Crystal, Case, Method, Remark, Result
fluorinated m-HfO2(-111) with 18.3 F/nm², "ligand transfer F* + Htfac → tfac* + HF (tfac = trifluoroacetylacetonate), which hands tfac to a top Hf atom (originally bonded to 5 F and 3 O), 1.31 nm² supercell", rev-vdW-DF2//r2SCAN+rVV10, "r2SCAN+rVV10 missed its lab check on barriers; the barrier may be largely the molecule's release from another site; the starting site has a lower form; the surface is metastable, as it has a lower form", intrinsic activation energy (relative to the adsorbed reactant) 1.61 eV; energy of the TS referenced to the separated reactants 0.84 eV; backward barrier from the adsorbed product state 0.06 eV
(100)-(2×1) Si0.5Ge0.5 with one Cl on each dimer atom, "etch step H(g) → H (on its neighbour Si), with the surface's Si-Si parted (the first reaction of H• near the Si-Si back bond of (*GeCl)(*Si)2SiCl), near the site: one Si atom starts bonded to Si at 2.36, Si at 2.36, Si at 2.39, Ge at 2.41 Å, 1.22 nm² cell", r2SCAN+rVV10, this method missed its lab check on barriers; another bond may react more easily; one random arrangement of the alloy; semilocal DFT tends to lower or remove radicals' barriers; the saddle may be that of another motion, intrinsic activation energy (relative to the adsorbed reactant) 0.01 eV; energy of the TS referenced to the separated reactants -0.06 eV; reverse reaction barrier 0.98 eV; overall barrier (largest rise from any state to a later one) 0.01 eV